Simulation summary

Compound; Space group; System; Functional; ΔH_sol(Se) [eV]; E_sol(Se) at the solubility limit [eV]; Misfit volume of Se [Å3]
triclinic Ni7PtSi8; P-1, #2; selenium dissolved at low concentration; DFT (r2SCAN); 1.04; 1.82; 5.8